Crystal; Case; Theory; Remark; Result
4H-SiC; Si-site Zn, Si(h) site, total magnetization 1 μ_B (q = -1) and 0 μ_B (q = -2); HSE06; -; "total mass-weighted distortion ΔQ (-1/-2) 1.00 amu^½ Å; maximum atomic displacement between charge states -1 and -2 0.09 Å"
rutile GeO₂; Ge-site vacancy, M_tot = 2 μ_B at q = 0, M_tot = 1 μ_B at q = -1; DD-r²SCAN; the same atoms are lower as another defect; "total mass-weighted distortion ΔQ (0/-1) 2.32 amu^½ Å; maximum atomic displacement between charge states 0 and -1 0.17 Å"
wurtzite AlN; Al-site Mn, M_tot = 4 μ_B at q = 0, M_tot = 5 μ_B at q = -1; HSE06; -; "total mass-weighted distortion ΔQ (0/-1) 1.20 amu^½ Å; maximum atomic displacement between charge states 0 and -1 0.20 Å"